diffusion of the pair of substitutional Al and a vacancy on Si sites along the (112)[1-10] symmetric tilt grain boundary in C11b MoSi2
functional: RPBE
remark: not checked against measurements
energy of the defect at the boundary minus that of the same defect in bulk MoSi₂: -1.82 eV

diffusion of the pair of substitutional Sn and a vacancy on Si sites along the coincidence interface of tetragonal MoSi2(110) with Ti-terminated TiN(111), 4:9 coincidence cell, rotation angle 0.1°, TiN strained by 0.9% and 0.6%
functional: RPBE
remark: the same calculation in r2SCAN missed its lab check; an idealized interface; may be too low, as the bulk's cell is small
energy of the defect at the boundary minus that of the same defect in bulk MoSi₂: -1.60 eV